Formula, Symmetry, Theory, Remark, Result
In2Sn2Bi, I4/mmm, r2SCAN+rVV10, -, real part of the dielectric constant at a wavelength of 633 nm -33; imaginary relative permittivity (2nk) at 633 nm 36
Th2PuSe3, P-3m1, r2SCAN+rVV10, -, plasma frequency ωp 2.70 eV; root mean square (RMS) electron velocity on the Fermi surface 3.25 ×10⁵ m/s; ρ0 × λ 24.1 ×10⁻¹⁶ Ω m²; min. plasma freq. 2.35 eV; maximum Drude plasma frequency 2.86 eV; resistivity × MFP along the best axis 23.4 ×10⁻¹⁶ Ω m²
orthorhombic LiHI, Immm, r2SCAN+rVV10 shifted to the HSE06 gap, -, energy at which direct absorption first reaches 1 per micrometre 5.87 eV; calculated optical absorption onset relative to Eg 0.25 eV; energy at which direct absorption first reaches 10 per micrometre 6.48 eV; direct optical absorption coefficient α at λ = 589 nm 0.00 per μm; photovoltaic efficiency limit of a 0.5 μm film from direct optical transitions 0.0 %
cubic BiAgBa2, Fm-3m, r2SCAN+rVV10 shifted to the HSE06 gap, -, zero-frequency electronic refractive index 4.99; electronic contribution to the dielectric constant 24.9; 589 nm refractive index 3.14; energy at which direct absorption first reaches 1 per micrometre 0.76 eV; calculated optical absorption onset relative to Eg 0.47 eV; energy at which direct absorption first reaches 10 per micrometre 0.79 eV
tetragonal Cu2EuBaSe2F2, P4mm, DFT (r2SCAN), -, μ_Eu 6.74 μB
orthorhombic La5Sb2Te2, Cmce, r2SCAN+rVV10, -, plasma frequency ωp 1.50 eV; root mean square (RMS) electron velocity on the Fermi surface 2.07 ×10⁵ m/s; ρ0 × λ 49.7 ×10⁻¹⁶ Ω m²; min. plasma freq. 1.46 eV; maximum Drude plasma frequency 1.54 eV; resistivity × MFP along the best axis 45.4 ×10⁻¹⁶ Ω m²
orthorhombic BeSeO4·4H2O, Cmce, r2SCAN+SOC, -, VB spin splitting 0.00 meV; linear-in-k valence-band spin-splitting parameter 0.00 eV Å; spin splitting of the conduction band 0.00 meV; linear spin-splitting coefficient of the conduction band 0.00 eV Å
monoclinic TaSnF7, P21/m, DFT (r2SCAN), -, average electron effective mass 7.80 m₀
tetragonal Ga4CoY2Ge2, I4/mmm, DFT (r2SCAN), "metallic, and in good metals electrons carry most of the heat", B/G 1.58; longitudinal speed of sound 5.07 km/s; transverse elastic wave velocity vt 2.97 km/s; average elastic wave velocity vm 3.29 km/s; characteristic Debye temperature Θ 371 K; glass limit of κ_lat 0.88 W m-1 K-1
monoclinic CoBa2Br6, P21/c, hybrid DFT (HSE06), -, calculated Eg^dir 3.85 eV
tetragonal Ru4RhSr10O20, I4/m, DFT (r2SCAN), -, ⟨q_Bader⟩(Sr) 1.60 e; ⟨q_Bader⟩(Rh) 1.45 e; ⟨q_Bader⟩(Ru) 1.88 e; ⟨q_Bader⟩(O) -1.25 e
monoclinic MoZnF5, P21/c, r2SCAN+U, -, average Bader volume of Zn 9.5 Å³; average Bader volume of Mo 13.0 Å³; average Bader volume of F 14.6 Å³
tetragonal Pd4Mg8Ca, I4/mmm, DFT (r2SCAN), -, lightness (L*) 89; redness (a*) -2; CIELAB b* 9; colour coordinate C* (CIELAB) 9
tetragonal SnZn2Sb2, I4cm, r2SCAN+rVV10, -, Fermi-level density of states g(EF) in the presence of SOC 0.21 per eV per atom
triclinic Al2MgSi6O16, P1, DFT (r2SCAN), -, hole effective mass at 6° from [110] 15 m₀; hole effective mass at 29° from [1−10] 19 m₀
rhombohedral MnAg6Br12, R-3, hybrid DFT (HSE06), -, calculated single-spin-channel band gap 3.71 eV
hexagonal Ga2Au3Ca, P63/mmc, DFT (r2SCAN), -, Au 5d PDOS per atom integrated over occupied states 9.6; band center ε_5d − EF of occupied Au states -5.08 eV; Ga 4s PDOS per atom integrated over occupied states 1.5; band center ε_4s − EF of occupied Ga states -6.48 eV; Ga 4p PDOS per atom integrated over occupied states 2.5; band center ε_4p − EF of occupied Ga states -3.57 eV
hexagonal Al2Pt3Sr, P6/mmm, DFT (r2SCAN), -, average Bader volume of Sr 17.7 Å³; average Bader volume of Pt 26.4 Å³; average Bader volume of Al 6.3 Å³
trigonal Zn2CaSrSi2, P-3m1, DFT (r2SCAN), -, (ρλ)_max (worst transport axis) 148 ×10⁻¹⁶ Ω m²
SrZnIn2Sn, I4mm, DFT (r2SCAN), -, rigidity modulus 19.4 GPa; modulus of elasticity in tension 51.1 GPa; Poisson's ratio 0.32; mass per unit volume 6.26 g/cc; B 46.1 GPa; universal anisotropy 0.54
trigonal VRhMnO6, P-31c, r2SCAN+U, -, basal-plane hole effective mass 4.8 m₀; hole effective mass along the c axis 3.3 m₀
Sr3YRhO6, R-3c, DFT (r2SCAN), -, average electron effective mass 5.10 m₀
monoclinic Be2La2O5, C2/c, DFT (r2SCAN), -, incompressibility 153 GPa
rhombohedral CaHfS3O12, R3c, DFT (r2SCAN), -, atomic volume 16.0 Å^3/atom
monoclinic Y2NaKCl8, P2/m, r2SCAN+rVV10, -, effective mass of electrons along the crystallographic b axis 0.60 m₀; effective electron mass at 13° to the a direction 9.8 m₀; electron effective mass me* at 13° from the (001) normal 43 m₀
tetragonal Os2TmSi2, I4/mmm, DFT (r2SCAN), 4f levels left out, calculated band gap Eg 0.00 eV
Pd5PtAg4, P4/mmm, DFT (r2SCAN), -, net magnetic moment μ 0.09 μB/atom
Nb3Co6Si2, Im-3m, DFT (r2SCAN), "metallic, and in good metals electrons carry most of the heat", B/G 1.55; longitudinal speed of sound 6.73 km/s; transverse elastic wave velocity vt 3.96 km/s; average elastic wave velocity vm 4.39 km/s; characteristic Debye temperature Θ 565 K; glass limit of κ_lat 1.5 W m-1 K-1
anti-Ruddlesden-Popper Sr4Sb2O, I4/mmm, r2SCAN+rVV10, -, calculated Eg^dir 1.42 eV; calculated band gap with SOC 1.12 eV
monoclinic Ga2Sr3Ge4, C2/m, DFT (r2SCAN), -, (ρλ)_max (worst transport axis) 36.8 ×10⁻¹⁶ Ω m²
orthorhombic RuLa2Ge3, Fmmm, DFT (r2SCAN), -, lightness (L*) 74; redness (a*) -1; CIELAB b* 3; colour coordinate C* (CIELAB) 3
Li3Au3Zn2, Immm, DFT (r2SCAN), -, "ε″ (interband, 0.5 eV) 57; ε″ (interband, 0.75 eV) 68; ε″ (interband, 1 eV) 53; ε″ (interband, 1.25 eV) 31; ε″ (interband, 1.5 eV) 19; ε″ (interband, 2 eV) 12"